Ta2W3C5 (P-6m2), in the unit cell of W3Mo2C5 by DFT-PBEsol -> electron-phonon resistivity at 300 K 23.1 uOhm cm
Pd3Pt2 (I4/mmm) by DFT-PBEsol -> atomic volume 14.7 Å^3/atom
ZnN2F2 (C2/m) by HSE06+D3(BJ) -> theoretical Eg 7.27 eV
Ti3TaSi4 (Pmm2) by DFT-PBEsol -> incompressibility 159 GPa
MgCa2Ba (Fm-3m) by DFT-r2SCAN -> atomic volume 38.8 Å^3/atom
ordered W0.8Mo0.2N (P-6m2) by r2SCAN-L -> theoretical Eg 0.00 eV
Ag8CuNi (Cmmm), -3% biaxial strain in the (001) plane by DFT-r2SCAN (remark: doubtful) -> energy relative to the unstrained structure 12.01 meV per atom
Al3CuRh (I4mm) by optB88-vdW -> atomic volume 14.2 Å^3/atom
GaPt2TiSr (I-4m2), -1% isotropic strain within the (001) plane by DFT-r2SCAN -> atomic volume 19.9 Å^3/atom
RuGe (R-3m), on the lattice of PtGe by AM05 -> mean density of states in a window of roughly ±0.2 eV centred on EF 1.260 states/eV per atom, avg. Fermi velocity vF 2.695 10⁵ m/s
AlMg2NaS4 (I-42m), -2.4% isotropic strain within the (100) plane by DFT-r2SCAN -> atomic volume 22.1 Å^3/atom
LaAgZnGa2 (I-4m2) by HSE12+SOC -> atomic volume 20.6 Å^3/atom
AlCu2Co2 (I4/mmm) by DFT-PBEsol -> enthalpy of formation -0.07 eV per atom
chalcopyrite MgSiN2 (I-42d), +2% isotropic strain within the (001) plane by DFT-r2SCAN -> unit cell dimension a 4.679 Å, lattice parameter c 7.765 Å, calculated density 3.141 g/cm³, mean NN distance 1.843 Å, shortest Si–X distance (X in the first shell) 1.753 Å, first-shell Si bond distance (max.) 1.753 Å [expt.: unstrained MgSiN2 (Pna21): density 3.12 g/cm³ (X-ray density, X-ray powder diffraction)]
ordered Sr0.75Ca0.25O2 (P2) by mTASK -> theoretical Eg 5.12 eV
LiNaRb2Se2 (P-4m2) by DFT-HSE06 -> theoretical direct gap Eg,dir 3.304 eV
TeSe2 (Fdd2) by DFT-HSE06 -> theoretical direct gap Eg,dir 1.240 eV
Hg4Mg2Se3S3 (P1) by DFT-PBEsol -> enthalpy of formation -0.57 eV per atom
MoLuO4Cl (P-1), ε_biax = +2% in the (001) plane, all other strains zero by DFT-PBEsol -> theoretical Eg 2.70 eV
AlInSc2N4 (Pm) by mBJ -> conduction-band effective mass 0.33 m_0
Pd3Pt6ScY2 (C2/m), ε_biax = +1.5% in the (010) plane, all other strains zero by DFT-PBEsol (remark: without LO-TO splitting) -> ω_max(Γ) 209 1/cm
BaPd2Sn (R-3m) by r2SCAN+D3(BJ)-ATM -> mean density of states in a window of roughly ±0.2 eV centred on EF 0.579 states/eV per atom, avg. Fermi velocity vF 6.206 10⁵ m/s
AlGa2B2P5 (Cm), in the unit cell of Ga2AlB2As5 by DFT-HSE06 -> theoretical Eg 1.61 eV
Ca3Al3Si2NbO14 (P321) by r2SCAN+D3(BJ) (remark: doubtful) -> hole eff. mass (directional harmonic avg.) 3.023 m_0
CsK2Tl2H5 (C2/m) by DFT-r2SCAN -> enthalpy of formation 0.01 eV per atom
AuLiCl2 (I-42d) by PBE0 -> theoretical direct gap Eg,dir 3.247 eV
spinel In2CdO4 (Fd-3m), -0.5% [001] uniaxial strain by PBE0 (remark: without LO-TO splitting) -> ω_max(Γ) 613 1/cm
MgBeGe2P4 (I-4) by DFT (LDA) -> atomic volume 19.2 Å^3/atom
SnAl2Mn3 (P-3m1) by DFT-PBEsol -> transverse sound velocity vt of the polycrystalline aggregate 2.295 km/s, Debye temperature (elastic) 326.5 K
InGaScP3 (P63mc) by PET-MAD-S 1.6 (machine-learned potential) -> incompressibility 70 GPa
PbVO2 (R-3m), +2% [1-100] uniaxial strain by MS-B86bl -> net spin moment 0.45 μB per atom
Cs2SeI4 (I4/mmm) by DFT-HSE06 -> theoretical direct gap Eg,dir 2.401 eV